Bi7V24SbO72 (C2)
functional: HSE06 hybrid DFT
calculated band gap with spin-orbit coupling: 3.47 eV

InBi$_{15}$La$_{16}$O$_{48}$ (R3)
functional: B3LYP
calculated band gap with spin-orbit coupling: 4.04 eV
density: 7.15 g/cm³

Al$_{48}$Ge$_{11}$SiO$_{96}$ (C2/m)
functional: HSE06 hybrid DFT
calculated band gap with spin-orbit coupling: 5.96 eV

In$_6$Bi$_{17}$SbO$_{36}$ (P1)
functional: r2SCANh
calculated band gap with spin-orbit coupling: 3.04 eV
density: 8.28 g/cm³
energy above competing phases: 76 meV/atom

Al$_{31}$C$_{16}$SbSe$_8$S$_8$ (P1)
functional: r2SCANh
calculated band gap with spin-orbit coupling: 1.17 eV
density: 3.32 g/cm³
energy above competing phases: 66 meV/atom

W$_{16}$InSc$_{15}$N$_{48}$ (R3)
functional: r2SCANh
calculated band gap with spin-orbit coupling: 2.36 eV
density: 7.93 g/cm³
energy above competing phases: 66 meV/atom

SnZn$_{16}$Si$_7$O$_{40}$ (Cm)
functional: HSE06 hybrid DFT
calculated band gap with spin-orbit coupling: 3.97 eV

Ba15PbZr12Ti4O48 (R3m)
functional: r2SCANh
calculated band gap with spin-orbit coupling: 4.12 eV
density: 6.28 g/cm³
energy above competing phases: 12 meV/atom

SnGe$_7$Si$_{16}$S$_{48}$ (C2)
functional: r2SCANh
calculated band gap with spin-orbit coupling: 2.74 eV
density: 2.63 g/cm³
energy above competing phases: 70 meV/atom

BeCd$_{15}$Mg$_8$Se$_{16}$S$_8$ (P1)
functional: HSEsol
calculated band gap with spin-orbit coupling: 2.35 eV
density: 4.64 g/cm³
energy above competing phases: 53 meV/atom

LuIn$_3$Al$_8$Sb$_{12}$ (P1, No. 1)
functional: HSEsol
calculated band gap with spin-orbit coupling: 1.44 eV
density: 4.94 g/cm³
energy above competing phases: 70 meV/atom

Ti$_7$GeO$_{16}$ (Pc)
functional: HSE06 hybrid DFT
calculated band gap with spin-orbit coupling: 3.86 eV

CdPb$_{15}$O$_{16}$ (Cm)
functional: HSE06+D3
calculated band gap with spin-orbit coupling: 2.80 eV
density: 9.81 g/cm³
energy above competing phases: 42 meV/atom

Ca16TiGe15N32 (I-4)
functional: r2SCANh
calculated band gap with spin-orbit coupling: 4.18 eV
density: 4.40 g/cm³
energy above competing phases: 18 meV/atom

HfTi$_7$C$_{16}$O$_{48}$ (P$\bar{1}$)
functional: r2SCANh
calculated band gap with spin-orbit coupling: 3.28 eV
density: 2.89 g/cm³
energy above competing phases: 36 meV/atom

TaBi$_{11}$Sr$_8$O$_{38}$ (P2)
functional: r2SCANh
calculated band gap with spin-orbit coupling: 1.68 eV
density: 6.95 g/cm³
energy above competing phases: 78 meV/atom

Lu$_{23}$LaSr$_{12}$O$_{48}$ (Cm)
functional: HSE06 hybrid DFT
calculated band gap with spin-orbit coupling: 4.64 eV

Al$_{24}$In$_7$LaP$_{32}$ (P$\bar{4}$3m)
functional: r2SCANh
calculated band gap with spin-orbit coupling: 2.44 eV
density: 3.06 g/cm³
energy above competing phases: 53 meV/atom

Cr16Ta15NbO88 (R3m)
functional: HSE06 hybrid DFT
calculated band gap with spin-orbit coupling: 3.08 eV

TlY$_7$Ta$_{24}$N$_{48}$ (Cm, No. 8)
functional: r2SCANh
calculated band gap with spin-orbit coupling: 1.46 eV
density: 10.70 g/cm³
energy above competing phases: 96 meV/atom

Zn$_{12}$Mg$_{11}$CaSe$_{24}$ (Pm)
functional: HSEsol
calculated band gap with spin-orbit coupling: 2.74 eV
density: 4.24 g/cm³
energy above competing phases: 45 meV/atom

Ga$_{24}$Zn$_{24}$PO$_{24}$N$_{23}$ (Cm)
functional: HSE06 hybrid DFT
calculated band gap with spin-orbit coupling: 1.41 eV

Ti$_{12}$Zr$_4$Ba$_{15}$GeO$_{48}$ (Cm)
functional: HSE06 hybrid DFT
calculated band gap with spin-orbit coupling: 3.24 eV
density: 5.97 g/cm³
energy above competing phases: 20 meV/atom

SnSi15S32 (I-4)
functional: B3LYP
calculated band gap with spin-orbit coupling: 4.08 eV
density: 2.22 g/cm³
energy above competing phases: 67 meV/atom